First-principles data

At the PBE-D3 level, HF with O=C(O)C(F)Cl, 245 °C, 20000 Pa (remark: the pressure is the additive's, beside 1,000 Pa of HF) shows a saddle-point energy with the helper on the nitride surface of -0.60 eV, a relative contribution of the additive-assisted pathway to the total nitride etch rate of 0.91, a transition state energy on oxide with the additive of -0.01 eV, a base-10 logarithm of the etch rate of the nitride in nm/min of 0.48 and a log₁₀(selectivity for nitride) of 4.01.

According to PBE-D3, HF/TFA (270 °C, 15000 Pa) (remark: the pressure is the additive's, beside 1,000 Pa of HF) has a saddle-point energy with the helper on the nitride surface of -0.64 eV, a relative contribution of the additive-assisted pathway to the total nitride etch rate of 0.90, a transition state energy on oxide with the additive of 0.03 eV and a log₁₀(selectivity for nitride) of 3.73.